First-principles data

Compound, Case, Method, Remark, Result
"α-Al2O3(0001) (hydroxylated, bridging OH: 15.3 nm⁻²)", "band of the O-H stretch of hydrogen-bonded OH bonded to two Al (one mode per cell) at the reacting site after the step O-H* + SiCl4 → O-SiCl3* + HCl, 1.4 nm² cell", GGA-PBEsol, not checked against measurements; the product may have lower forms, IR intensity per cell with the field normal to the surface 140 km/mol
AlN(10-10) slab with a single H adsorbed on every top-layer N and a single NH2 on every top-layer Al, "band of the symmetric N-H stretch of weakly hydrogen-bonded NH2 bonded to Al (4 modes per cell) at the reacting site before the step N-H* + Hf(NMe2)4 → N-Hf(NMe2)3* + HNMe2, 0.9 nm² cell", GGA-PBEsol, "not checked against measurements; rough, from few k-points", "integrated IR absorption intensity per cell, summed over both in-plane polarisations 820 km/mol"
"H-saturated Ge(100)-2×1 (two H per dimer, one on each Ge)", "band of the antisymmetric Hf-N stretch of N bonded to two C and Hf (mixed with the rock of CH3 bonded to N; 2 modes per cell) at the reacting site after the step Ge-H* + Hf(NMe2)4 → Ge-Hf(NMe2)3* + HNMe2, 1.3 nm² cell", rev-vdW-DF2, not checked against measurements; the product may have lower forms, IR intensity per cell with the field normal to the surface 0.8 km/mol
Si(001)-2×1 with all other surface sites capped by H, "band of the Si-Cl stretch of Cl bonded to Si (2 modes per cell) at the reacting site after the step SiH2Cl2(g) → SiH2Cl* + Cl* (at the two atoms of one dimer (bare Si and bare Sn)), 2.4 nm² cell", rev-vdW-DF2, not checked against measurements; the product may have lower forms, IR intensity per cell with the field normal to the surface 35 km/mol
β-Si3N4(0001) with 6.0 NH2/nm² and 6.0 NH/nm², "band of the antisymmetric N-C stretch of CH3 bonded to N (mixed with the skeletal bend at Si bonded to two C and two N; rock of CH3 bonded to N; one mode per cell) at the reacting site after the step N-H* + SiMe3(NMe2) → N-SiMe2(NMe2)* + CH4, 1.5 nm² cell", GGA-PBEsol, "not checked against measurements; the product may have lower forms; rough, from few k-points", "integrated IR absorption intensity per cell, summed over both in-plane polarisations 43 km/mol"
amorphous SiO2 with 4.1 OH per nm², "band of the antisymmetric deformation of SiH3 bonded to O (2 modes per cell) at the reacting site after the step O-H* + SiH3(NiPr2) → O-SiH3* + HNiPr2, 1.5 nm² cell", rev-vdW-DF2, "not checked against measurements; one small patch, and a learned potential made the glass; the product may have lower forms", IR intensity per cell with the field normal to the surface 55 km/mol
"hydroxylated monoclinic HfO2(-111), with 2.3 terminal OH and 2.3 bridging OH per nm²", "band of the bend of OH bonded to two Hf (the higher in wavenumber of 2 such; 2 modes per cell) at the reacting site before the step OH* + EtSH → SEt* + H2O, 1.3 nm² cell", rev-vdW-DF2, not checked against measurements, IR intensity per cell with the field normal to the surface 1.4 km/mol
"4H-SiC(0001), with one OH on each top Si atom", "band of the bend of OH bonded to Si (the lower in wavenumber of 2 such; 11 modes per cell), 1.0 nm² cell", GGA-PBEsol, "not checked against measurements; an idealized termination; rough, from few k-points", "integrated IR absorption intensity per cell, summed over both in-plane polarisations 210 km/mol"